Simulation summary

When Zr2TeSe in P-1 is calculated with N12 (remark: doubtful: it includes the strain energy of another functional's geometry), the energy difference ΔE with respect to the Pmc21 ordered configuration is -40.99 meV/atom.
When Ti2PtSiGe in Cmmm is calculated with PET-OMat-S (machine-learned potential), the energy difference ΔE with respect to the Pmc21 ordered configuration is 5.090 meV/atom.
When In2AsSb in P1 is calculated with HSE06 hybrid DFT (remark: doubtful: it includes the strain energy of another functional's geometry), the energy difference ΔE with respect to the Pmc21 ordered configuration is 8.341 meV/atom.
When MgZnSe2 in Pmn2_1 is calculated with PET-MAD-S 1.6 (machine-learned potential), the energy difference ΔE with respect to the Pmc21 ordered configuration is -0.271 meV/atom.
When Ca2Mg2SiGe in P21/m is calculated with HSE06 hybrid DFT, the energy difference ΔE with respect to the Pmc21 ordered configuration is 0.039 meV/atom.
When MgCdTe2 in Cm (Cm chemical order, 54% hetero-pairs) is calculated with SevenNet-0+D3(BJ) (machine-learned potential), the energy difference ΔE with respect to the Pmc21 ordered configuration is -0.260 meV/atom.
We ran BEEF-vdW on SnPbGe2 in Pmn2_1 (remark: doubtful: it includes the strain energy of another functional's geometry) and found that its energy difference ΔE with respect to the Pmc21 ordered configuration is 1.083 meV/atom.
We ran HSE06 hybrid DFT on MgCdS2 in Pmn21 and found that its energy difference ΔE with respect to the Pmc21 ordered configuration is 1.786 meV/atom.